Calculated properties

crystal & system & functional & remark & result \\
\hline
the first transition state in the aqueous oxidation of the Si-Si bond of SiH(OH)2-SiH3 (a cluster model of silicon) by H2O2 with HCl & 3 further explicit waters, etchant at 1 mol/L, its parts already together, multistep oxidation; at this point: Si-O forms and 2 H transfers & ωB97M-V/SMD//B3LYP-D4 & - & Wiberg bond index of the Si–Si bond to the leaving group 0.94; IAO charge on the central Si atom 1.16 e; IAO charge q(Si) of the leaving atom 0.35 e; forming-bond Si–O Wiberg index 0.41 \\
the first transition state in the aqueous cleavage of the Si-Si bond of SiH3-SiH3 (a cluster model of silicon) by HF & 6 further explicit waters, etchant at 1 mol/L, associative path; at this point: Si-F forms & ωB97M-V/SMD//B3LYP-D4 & - & Wiberg bond index of the Si–Si bond to the leaving group 1; IAO charge on the central Si atom 0.47 e; IAO charge q(Si) of the leaving atom 0.37 e; forming-bond Si–F Wiberg index 0.14 \\
first transition state in the aqueous cleavage of the Si-Si bond of SiH3-SiH3 (a cluster model of silicon) by OH⁻ & no further explicit waters, etchant at 1 mol/L, associative path; at this point: Si-O forms & ωB97M-V/SMD//B3LYP-D4 & the vibrations don't confirm a saddle & Wiberg bond index of the Si–Si bond to the leaving group 1.01; IAO charge on the central Si atom 0.41 e; IAO charge q(Si) of the leaving atom 0.40 e; forming-bond Si–O Wiberg index 0.07 \\
the first transition state in the aqueous cleavage of the Si-Si bond of SiF3-SiH2CH3 (a cluster model of carbon-doped silicon) by HF2⁻ & 3 further explicit waters, etchant at 1 mol/L, associative path; at this point: Si-F forms & ωB97M-V/SMD//B3LYP-D4 & - & Wiberg bond index of the Si–Si bond to the leaving group 0.91; IAO charge on the central Si atom 1.64 e; IAO charge q(Si) of the leaving atom 0.59 e; forming-bond Si–F Wiberg index 0.17 \\
TS3 of HF₂⁻ attack on the Si-Si bond of the silicon cluster model Si(SiH₃)(OH)₂-SiH₃ in aqueous solution & 4 further explicit waters, etchant at 1 mol/L, associative path; at this point: Si-Si breaks & ωB97M-V/SMD//B3LYP-D4 & - & Wiberg bond index of the Si–Si bond to the leaving group 0.22; IAO charge on the central Si atom 1.49 e; IAO charge q(Si) of the leaving atom -0.23 e \\
the second transition state in the aqueous cleavage of the Si-Si bond of Si(OH)3-Si(SiH3)3 (a cluster model of silicon) by HF & 3 further explicit waters, etchant at 1 mol/L, associative path; at this point: Si-Si breaks & ωB97M-V/SMD//B3LYP-D4 & - & Wiberg bond index of the Si–Si bond to the leaving group 0.26; IAO charge on the central Si atom 1.90 e; IAO charge q(Si) of the leaving atom -0.55 e \\
the second intermediate in the aqueous cleavage of the Si-Si bond of SiH2(NH2)-SiH3 (a cluster model of silicon-rich nitride) by HF2⁻ & 3 further explicit waters, etchant at 1 mol/L, associative path; at this point: adduct & ωB97M-V/SMD//B3LYP-D4 & - & Wiberg bond index of the Si–Si bond to the leaving group 0.85; IAO charge on the central Si atom 1.02 e; IAO charge q(Si) of the leaving atom 0.20 e \\
first transition state in the aqueous cleavage of the Si-Si bond of Si(OSiH3)(SiH3)2-SiH3 (a cluster model of silicon under its native oxide) by HF2⁻ & 3 further explicit waters, etchant at 1 mol/L, associative path; at this point: Si-F forms and 2 H transfers & ωB97M-V/SMD//B3LYP-D4 & - & Wiberg bond index of the Si–Si bond to the leaving group 0.96; IAO charge on the central Si atom 0.47 e; IAO charge q(Si) of the leaving atom 0.40 e; forming-bond Si–F Wiberg index 0.07 \\
second transition state in the aqueous cleavage of the Si-Si bond of SiH2(NH2)-SiH3 (a cluster model of silicon-rich nitride) by OH⁻ & 3 further explicit waters, etchant at 1 mol/L, associative path; at this point: Si-Si breaks & ωB97M-V/SMD//B3LYP-D4 & - & Wiberg bond index of the Si–Si bond to the leaving group 0.25; IAO charge on the central Si atom 1.24 e; IAO charge q(Si) of the leaving atom -0.26 e \\
second transition state in the aqueous oxidation of the Si-Si bond of SiH(SiH3)(OH)-SiH3 (a cluster model of silicon) by peracetic acid with HF & 3 further explicit waters, etchant at 1 mol/L, its parts already together, multistep oxidation; at this point: Si-O forms, Si-Si breaks, O-O breaks and H transfer & ωB97M-V/SMD//B3LYP-D4 & - & Wiberg bond index of the Si–Si bond to the leaving group 0.80; IAO charge on the central Si atom 0.82 e; IAO charge q(Si) of the leaving atom 0.34 e \\
first transition state in the aqueous cleavage of the Si-Si bond of Si(OH)-Si at a corner of a ten-atom cage cut from silicon and capped with H, as on a (111) face (a cluster model of silicon) by NH2O⁻ & 3 further explicit waters, etchant at 1 mol/L, associative path; at this point: Si-O forms and H transfer & ωB97M-V/SMD//B3LYP-D4 & - & Wiberg bond index of the Si–Si bond to the leaving group 0.74; IAO charge on the central Si atom 0.75 e; IAO charge q(Si) of the leaving atom 0.03 e; forming-bond Si–O Wiberg index 0.32 \\
second transition state in the aqueous oxidation of the Si-Si bond of SiF3-SiH2BH3⁻ (a cluster model of boron-doped silicon) by HO2⁻ & 3 further explicit waters, etchant at 1 mol/L, multistep oxidation; at this point: Si-O forms, Si-Si breaks, O-O breaks and H transfer & ωB97M-V/SMD//B3LYP-D4 & continuum solvation is poor at so high a charge & Wiberg bond index of the Si–Si bond to the leaving group 0.68; IAO charge on the central Si atom 1.69 e; IAO charge q(Si) of the leaving atom 0.31 e \\
first transition state in the aqueous oxidation of the Si-Si bond of SiH2(OH)-SiH3 (a cluster model of silicon) by H2O2 with HF & 3 further explicit waters, etchant at 1 mol/L, its parts already together, multistep oxidation; at this point: Si-O forms and 5 H transfers & ωB97M-V/SMD//B3LYP-D4 & - & Wiberg bond index of the Si–Si bond to the leaving group 0.97; IAO charge on the central Si atom 0.83 e; IAO charge q(Si) of the leaving atom 0.34 e; forming-bond Si–O Wiberg index 0.19 \\
first transition state in the aqueous cleavage of the Si-Si bond of Si(OH)3-Si(SiH3)(GeH3)2 (a cluster model of SiGe) by water & 3 further explicit waters, in pure water, associative path; at this point: Si-O forms & ωB97M-V/SMD//B3LYP-D4 & - & Wiberg bond index of the Si–Si bond to the leaving group 0.87; IAO charge on the central Si atom 1.56 e; IAO charge q(Si) of the leaving atom -0.17 e; forming-bond Si–O Wiberg index 0.21 \\
the first transition state in the aqueous cleavage of the Si-Si bond of Si(OH)3-SiH2F (a cluster model of silicon) by OH⁻ & 3 further explicit waters, etchant at 1 mol/L, associative path; at this point: Si-O forms and H transfer & ωB97M-V/SMD//B3LYP-D4 & - & Wiberg bond index of the Si–Si bond to the leaving group 0.86; IAO charge on the central Si atom 1.51 e; IAO charge q(Si) of the leaving atom 0.81 e; forming-bond Si–O Wiberg index 0.16 \\
first transition state in the aqueous cleavage of the Si-Si bond of SiF3-Si(SiH3)(GeH3)2 (a cluster model of SiGe) by HF2⁻ & 3 further explicit waters, etchant at 1 mol/L, associative path; at this point: Si-F forms & ωB97M-V/SMD//B3LYP-D4 & - & Wiberg bond index of the Si–Si bond to the leaving group 0.92; IAO charge on the central Si atom 1.68 e; IAO charge q(Si) of the leaving atom -0.15 e; forming-bond Si–F Wiberg index 0.17 \\
first intermediate in the aqueous cleavage of the Si-Si bond of Si(OH)3-SiH2PH2 (a cluster model of phosphorus-doped silicon) by OH⁻ & 3 further explicit waters, etchant at 1 mol/L, associative path; at this point: adduct & ωB97M-V/SMD//B3LYP-D4 & - & Wiberg bond index of the Si–Si bond to the leaving group 0.82; IAO charge on the central Si atom 1.56 e; IAO charge q(Si) of the leaving atom 0.22 e \\